First-principles data

Compound & System & Theory & Remark & Thermochemical threshold energy at 0 K [eV] \\
\hline
TiCl(NH2)⁻ formation by electron attachment to gas-phase TiCl2(NH2) with loss of a neutral chlorine atom & - & CCSD(T)//ωB97X-D3(BJ) & not checked against measurements; spin-contaminated & 4.02 \\
gas-phase DEA channel Pd(allyl) + e⁻ → allyl⁻ + Pd & - & PBE0-D3(BJ)//ωB97X-D3(BJ) & not checked against measurements & 1.28 \\
the gas-phase dissociative electron attachment e⁻ + CHFBr2 → CFBr2 + H⁻ & - & PBE0-D3(BJ)//ωB97X-D3(BJ) & not checked against measurements & 3.34 \\
gas-phase ion-pair formation e⁻ + Se(SMe)2 → Se(SMe)⁺ + SMe⁻ + e⁻ & - & CCSD(T)//ωB97X-D3(BJ) & not checked against measurements; spin-contaminated & 8.75 \\
gas-phase dissociative ionization e⁻ + AlMe2(PH3) → AlMe2 + PH3⁺ + 2 e⁻ & - & PBE0-D3(BJ)//ωB97X-D3(BJ) & not checked against measurements & 10.22 \\
gas-phase dissociative electron attachment e⁻ + Hf(NH2)2(NMe2)2 → Hf(NH2)(NMe2)2 + NH2⁻ & - & r2SCAN-D4//ωB97X-D3(BJ) & not checked against measurements & 3.83 \\
gas-phase ion-pair formation e⁻ + Mo(NtBu)2Br → Mo(NtBu)2⁺ + Br⁻ + e⁻ & - & ωB97M-V//ωB97X-D3(BJ) & not checked against measurements & 7.10 \\
gas-phase dissociative electron attachment e⁻ + Ir(C5Me5)(CO)2 → Ir(CO)2 + C5Me5⁻ & - & r2SCAN-D4//ωB97X-D3(BJ) & not checked against measurements & 2.92 \\
gas-phase dissociative electron attachment e⁻ + SiH3(OEt) → SiH3⁻ + OEt & - & PBE0-D3(BJ)//ωB97X-D3(BJ) & not checked against measurements; a structure keeps a stray imaginary mode & 3.07 \\
gas-phase dissociative attachment (e + Y(SiH3)Cl2 → SiH3 + YCl2⁻) & - & B2GP-PLYP-D3(BJ)//ωB97X-D3(BJ) & not checked against measurements & 0.86 \\
gas-phase dissociative electron attachment e⁻ + Hf(CF3)(OMe)3 → Hf(OMe)3 + CF3⁻ & - & B2GP-PLYP-D3(BJ)//ωB97X-D3(BJ) & not checked against measurements & 1.86 \\
the gas-phase dissociative ionization e⁻ + Cu(nacnac)(PH3) → Cu(nacnac)⁺ + PH3 + 2 e⁻ & nacnac: N,N'-dimethyl-2,4-pentanediiminato & r2SCAN-D4//ωB97X-D3(BJ) & not checked against measurements & 7.99 \\
reaction W(C2H4)(CO)4(g) + e⁻ → W(CO)4⁻(g) + C2H4⁺(g) + e⁻ & - & PBE0-D3(BJ)//ωB97X-D3(BJ) & not checked against measurements & 9.99 \\
the gas-phase dissociative electron attachment e⁻ + HfOI2 → HfOI + I⁻ & - & CCSD(T)//ωB97X-D3(BJ) & not checked against measurements & 0.63 \\
the gas-phase dissociative electron attachment e⁻ + InClBr2 → InBr2⁻ + Cl & - & B2GP-PLYP-D3(BJ)//ωB97X-D3(BJ) & not checked against measurements & 0.23 \\
electron-induced heterolytic cleavage MnOBr → MnO⁺ + Br⁻ in the gas phase & - & PBE0-D3(BJ)//ωB97X-D3(BJ) & not checked against measurements & 8.51 \\
electron-induced heterolytic cleavage CoClBr → CoBr⁺ + Cl⁻ in the gas phase & - & ωB97M-V//ωB97X-D3(BJ) & not checked against measurements & 9.15 \\
gas-phase dissociative electron attachment e⁻ + SiF(NMe2) → SiF + NMe2⁻ & - & CCSD(T)//ωB97X-D3(BJ) & not checked against measurements & 3.71 \\
dissociative attachment of a free electron to an isolated MoO molecule to form Mo⁻ and O & - & PBE0-D3(BJ)//ωB97X-D3(BJ) & not checked against measurements & 4.70 \\
gas-phase ion-pair formation e⁻ + AlMe2(OH) → AlMe2⁺ + OH⁻ + e⁻ & - & B2GP-PLYP-D3(BJ)//ωB97X-D3(BJ) & not checked against measurements & 9.96 \\
the gas-phase ion-pair formation e⁻ + SiHClI → SiClI⁺ + H⁻ + e⁻ & - & B2GP-PLYP-D3(BJ)//ωB97X-D3(BJ) & not checked against measurements & 10.51 \\
gas-phase dissociative ionization e⁻ + chd → C6H7 (SMILES [CH]1C=CC=CC1) + H⁺ + 2 e⁻ & parent molecule: 1,3-cyclohexadiene & PBE0-D3(BJ)//ωB97X-D3(BJ) & - & 16.60 \\
electron-induced heterolytic cleavage TaOCl2 → TaCl2⁺ + O⁻ in the gas phase & - & CCSD(T)//ωB97X-D3(BJ) & not checked against measurements & 14.57 \\
gas-phase ion-pair formation e⁻ + ZnEt2(py) → ZnEt(py)⁺ + C2H5⁻ + e⁻ & py: pyridine & B2GP-PLYP-D3(BJ)//ωB97X-D3(BJ) & not checked against measurements & 7.63 \\